Computed values

r²SCAN+rVV10 run on hydroxylated α-cristobalite SiO2(101) with 4.9 single silanols per nm², reaction O-Co(C5H5)* + NH3 → O-Co(NH2)* + CpH (co-reactant's ligand exchange; following O-H* + CoCp2 → O-Co(C5H5)* + CpH; the grafted Co is bonded to one O and one OH of the surface), A = 1.63 nm² per surface cell (remark: the reference surface isn't in its lowest form) finished: net charge of the reacting O atom from Bader analysis of the transition state = -1.56 e, net charge of the reacting Co atom from Bader analysis of the transition state = 1.09 e, net charge of the reacting N atom from Bader analysis of the transition state = -1.14 e